Computed values

formula, case, method, remark, lowest principal value of the saddle's elastic dipole less the ground state's orientation average (positive if it expands the crystal) [eV], middle principal value of the saddle's elastic dipole less the ground state's orientation average (positive if it expands the crystal) [eV], highest principal value of the saddle's elastic dipole less the ground state's orientation average (positive if it expands the crystal) [eV]
theta-Al2O3, "migration of the He interstitial, path: the lowest for long-range travel along one line, charge 0", HSE, not checked against measurements, -1.4, 0.3, 9.5